crystal, symmetry, functional, remark, mean electron effective mass [m_e]
RbTlCuAuI4, C2, DFT-PBEsol, doubtful, 1.27
K2H2IBr3, P3m1, DFT (r2SCAN), -, 0.45
LiSrP, P4/nmm, GAM, -, 0.26
Sc3InYN5, Imm2, r2SCAN+SOC, -, 0.34